Calculated properties

formula  symmetry  theory  remark  AlP–AlSb mixing energy (F4̄3m endmembers as reference) [meV atom⁻¹]
Al2SbP  P-4m2  PBE+D3(BJ)  -  74.87
cubic ordered AlSb₀.₂₅P₀.₇₅  #215  HSE06  doubtful: it includes the strain energy of another functional's geometry  70.03